DFT results

Compound & Space group & Case & Functional & Surface formation energy [J/m2] \\
\hline
Zr$_{2}$CuGeSi$_{3}$ & Cmcm, No. 63 & (061) facet & r2SCAN & 1.6 \\
Mn$_{3}$Pt & P6$_{3}$/mmc, No. 194 & (10$\bar{1}$0) facet & r2SCAN & 1.8 \\
HgGeS & P2$_{1}$/m, No. 11 & (001) facet & r²SCAN+rVV10 & 0.2 \\
D03 Fe$_{3}$Ga & - & (100) facet & PBEsol & 2.6 \\
CoAlSi & Pnma & (212) surface, no spin & r2SCAN & 1.7 \\
Ba$_{3}$MoN$_{4}$ & Pbca, No. 61 & (010) facet & r2SCAN & 0.6 \\
θ-Fe$_{3}$C & - & (201) facet & r2SCAN & 2.4 \\
NbVO$_{5}$ & Pnma, No. 62 & (011) facet & r2SCAN & 0.5 \\
YNiBC & P4/nmm, No. 129 & (001) facet, nonmagnetic calculation & PBEsol & 1.5 \\
Fe$_{5}$Co$_{4}$Ge & C2/m, No. 12 & (110) facet & r2SCAN & 2.5 \\
Tl$_{2}$S$_{3}$ & Cc, No. 9 & (110) facet & r²SCAN+rVV10 & 0.3 \\
Y2MnIr3 & P63/mmc & (10-11) surface & r2SCAN & 1.9 \\